Computed values

Compound, Space group, Case, Functional, Work function [eV]
tetragonal Cu4AgZn5, "P4/mmm, tetragonal", (111) surface plane, r2SCAN, 4.6
tetragonal ThPt2Al2, "P4/nmm, tetragonal", (103) surface plane, r2SCAN, 4.0